DFT results

r2SCAN+rVV10 gives F-43m TiPtGe(110) on F-43m TiNiSn(110) a work of interfacial separation of 4.64 J/m^2, a shortest nearest-neighbour distance across the interface of 2.41 angstrom and an interfacial dipole energy of 0.0935 eV.
r2SCAN+rVV10 with HSE06 band edges predicts that the I-42d CuGaSe2(110)/F-43m GaAs(110) heterojunction has a ΔE_v (CuGaSe2 relative to GaAs) of -0.309 eV and a ΔE_c (CuGaSe2 relative to GaAs) of -0.251 eV.